Crystal, Symmetry, Case, lab value, Theory, Conduction band minimum below the vacuum level [eV]
Ga2NP, P3m1, "(11-20) surface, 7.0 Å film", -, PBEsol+D3(BJ), 4.23
HfTiO4, P-421m, "(100) surface, 9.4 Å film", -, AM05, 4.38
Pb2O3, P21/c, "(010) surface, 11.5 Å film", -, PBE, 4.15
brookite TiO2, Pbca, "(010) surface, 4.6 Å film", "TiO2 (rutile, P42/mnm): electron affinity 4 eV (single crystal, vacuum-reduced n-type, derived using Au work function 4.9 eV, Au Schottky barrier height)", PBEsol, 4.68